r2SCAN+rVV10 run on Rb8Ru3O8 in C2/m finished: d_NN(Ru–O) = 1.77 angstrom, d_NN(Rb–O) = 2.83 angstrom
r²SCAN run on Hf3Cu8 in Pnma finished: nearest-neighbour Cu–Cu distance = 2.38 angstrom, d_NN(Hf–Cu) = 2.62 angstrom
r²SCAN run on rhombohedral Ba-Au-Al compound BaAuAl2 in R-3m finished: d_NN(Au–Al) = 2.61 angstrom, d_NN(Ba–Al) = 3.57 angstrom
r²SCAN run on orthorhombic Au-Bi compound Au5Bi in Cmmm finished: nearest-neighbour Au–Au distance = 2.85 angstrom, d_NN(Au–Bi) = 3.04 angstrom
r²SCAN run on tetragonal TaNb2Ru5B2 (tantalum niobium ruthenium boride) in P4/mbm finished: d_NN(Ru–B) = 2.18 angstrom, d_NN(Ta–Ru) = 2.63 angstrom, d_NN(Nb–B) = 2.70 angstrom
r²SCAN run on rhombohedral K4NaF6 (potassium sodium fluoride) in R-3c finished: d_NN(Na–F) = 2.26 angstrom, d_NN(K–F) = 2.61 angstrom
r2SCAN+U+rVV10 run on rhombohedral Mn3VBr8 (manganese vanadium bromide) in R-3m finished: d_NN(V–Br) = 2.66 angstrom, d_NN(Mn–Br) = 2.69 angstrom
r²SCAN run on Mn4GaAl in P-1 finished: nearest-neighbour Mn–Mn distance = 2.63 angstrom, d_NN(Mn–Ga) = 2.65 angstrom, d_NN(Mn–Al) = 2.66 angstrom